DFT results

## molybdenum(III) fluoride (MoF3) [R-3c, rhombohedral]
DFT-PBE results
formation energy from the elements: -2.23 eV per atom

## Ca4Cu3Be5 [P-6m2, hexagonal]
DFT-r2SCAN results
formation energy from the elements: 0.13 eV per atom

## VCrIr6 [Fm-3m]
DFT-PBEsol results
formation energy from the elements: -0.35 eV per atom

## lanthanum gallium oxide (LaGaO3) [Imma, orthorhombic]
r²SCAN+rVV10 results
formation energy from the elements: -3.04 eV per atom

## KAlO2 [Fd-3m]
DFT-r2SCAN results
formation energy from the elements: -2.75 eV per atom
observed: KAlO2 (Pbca): formation enthalpy = -1141 kJ/mol (298 K)

## VMn [Cmmm, orthorhombic]
DFT-r2SCAN results
formation energy from the elements: -0.12 eV per atom

## LaPtBH [P4/nmm, tetragonal]
DFT-r2SCAN results
formation energy from the elements: -0.65 eV per atom

## LiSr3Fe2N3 [Cccm]
DFT-r2SCAN results
formation energy from the elements: -0.59 eV per atom

## ReIr [Pmma], no spin
DFT-r2SCAN results
formation energy from the elements: -0.32 eV per atom

## LiMgMn6O8 [Fm-3m, cubic]
DFT-r2SCAN results
formation energy from the elements: -2.07 eV per atom

## GeAsTe [R-3m]
r²SCAN+rVV10 results
formation energy from the elements: -0.03 eV per atom

## NaHgF4 [I-4m2, tetragonal]
DFT-HSE06 results
formation energy from the elements: -1.62 eV per atom